NdCoC2 in Cc was studied in r²SCAN, where its net moment of the non-4f electrons equals 0.00 μB per formula unit.
Within r²SCAN, SmCoC2 in Cc is found to have a net moment of the non-4f electrons of 0.00 μB per formula unit.
Tm2CoIn8 in P4/mmm was studied in r²SCAN, where its net moment of the non-4f electrons equals 0.00 μB per formula unit.
Ba4NdMn3O12 in R-3m was studied in r²SCAN+U, where its net moment of the non-4f electrons equals 8.31 μB per formula unit, its magnetisation excluding the 4f contribution equals 0.34 T and its P(EF) in % without 4f magnetic moments equals 74.